Simulation summary

MoCp2Cl2 adsorbed on Mo(110) precovered with 14.3 Al per nm², 1.75 nm² cell | rev-vdW-DF2 | shortest bond from adsorbate Cl to surface Al: 2.33 Å | longest Mo-C bond length within the adsorbate: 2.38 Å | longest C-C bond length within the adsorbate: 1.44 Å | longest Mo-Cl bond length within the adsorbate: 2.67 Å
MoCl5 on an initially clean (10-10) surface of AlN, molecular adsorption, coverage 1.08 nm⁻² | r2SCAN+rVV10 (remark: partly dissociated, with a bond stretched by over 18%; at best metastable, as a reacted form is lower in r2SCAN+rVV10) | shortest bond from adsorbate Cl to surface Al: 2.21 Å | shortest bond from adsorbate Mo to surface N: 2.23 Å | largest change in Mo-Cl bond length on adsorption: 0.440 Å